First-principles data

Crystal & Case & Functional & Remark & Result \\
\hline
the reaction (CH3)3CNH2* → CH3C(CH2)(CH3)NH2* + H* on Ru(0001) precovered with 3.1 Me-amd per nm² & 1.59 nm² cell, Me-amd: N,N'-dimethylacetamidinate & rev-vdW-DF2 & this method missed its lab check on clean surfaces' barriers & activation barrier from the adsorbed reactant 1.14 eV; energy of the transition state relative to the gas-phase reactant 0.77 eV \\
bond scission in Rh(CH$_{2}$CHCH$_{2}$)$_{3}$* to give Rh(CH$_{2}$CHCH$_{2}$)$_{2}$* and CH$_{2}$CHCH$_{2}$* on Rh(211) with a pre-existing NH adlayer of density 7.9 nm⁻² & 1.78 nm² of surface per periodic cell & optB88-vdW//rev-vdW-DF2 & the same calculation in rev-vdW-DF2 missed its lab check on clean surfaces' barriers; an adsorbed state may be short-lived & activation barrier from the adsorbed reactant 0.17 eV \\
reaction Cu(P(CH3)3)(acac)* → Cu(acac)* + P(CH3)3* on Al-terminated θ-CuAl2(001) precovered with 5.5 C2H5 per nm² & 1.83 nm² cell, acac: acetylacetonate & RPBE//rev-vdW-DF2 & the surface itself rearranges; an adsorbed state may be short-lived; it may split as it lands; the layer rearranges into a higher form than its reference, and a lower one may exist; a lower path, on which other bonds change too, may exist; the reactant is unbound in this method, so this means little & activation barrier from the adsorbed reactant 3.12 eV \\
the reaction Ir(C2H4)2(Cp)* → Ir(cyclo[CCHCHCHCH])(C2H4)2* + H* on Ir(111) precovered with 1.2 (Cp) per nm² & 1.61 nm² cell & optB88-vdW//rev-vdW-DF2 & the same calculation in rev-vdW-DF2 missed its lab check on clean surfaces' barriers & activation barrier from the adsorbed reactant 0.40 eV \\
reaction Al(EtCp)Cl2* → AlCl2* + (EtCp)* on Al/Ru-terminated RuAl(110) & - & optB88-vdW//rev-vdW-DF2 & the same calculation in rev-vdW-DF2 missed its lab check; an adsorbate's ring lies on the surface, and has nearly left its metal & activation barrier from the adsorbed reactant 0.40 eV \\
reaction Si(CH3)3(OCH(CH2N(CH3)2)(CH3))* → dmap* + Si(CH3)3* on Ni(111) & dmap: 1-dimethylamino-2-propoxide & optB88-vdW//rev-vdW-DF2 & the same calculation in rev-vdW-DF2 missed its lab check & activation barrier from the adsorbed reactant 1.46 eV; energy of the transition state relative to the gas-phase reactant -0.19 eV \\
on-surface decomposition of Al(N(CH$_{3}$)$_{2}$)3Cl* to Al(N(CH$_{3}$)$_{2}$)3* and Cl* on Al/Cu-terminated η2-CuAl(001) (b < c < a convention) & - & rev-vdW-DF2 & this method missed its lab check & activation barrier from the adsorbed reactant 1.11 eV \\
the reaction SiF2I2* → SiFI2* + F* on Mo/Si-terminated tetragonal MoSi2(110) & - & optB88-vdW//rev-vdW-DF2 & the same calculation in rev-vdW-DF2 missed its lab check; the barrier may be too low, as DFT didn't follow the whole path & activation barrier from the adsorbed reactant 0.79 eV; energy of the transition state relative to the gas-phase reactant -1.40 eV \\